First-principles data

amorphous InGaZnO₄ with a low mass density of 5.24 g cm⁻³, O atom (bonded to 2 Ga and 1 Zn; 2.88 Å from the defect) at an O vacancy (charge 0; the missing O was bonded to 1 Ga and 2 Zn; nearest metals Ga at 1.4 Å, Zn at 1.6 Å, Zn at 2.4 Å, Zn at 3.2 Å and In at 3.5 Å) by r2SCAN meta-GGA (remark: such values missed their lab check; a learned potential made the glass) -> quadrupole coupling C_Q of ¹⁷O 4.72 MHz, field-gradient asymmetry η 0.51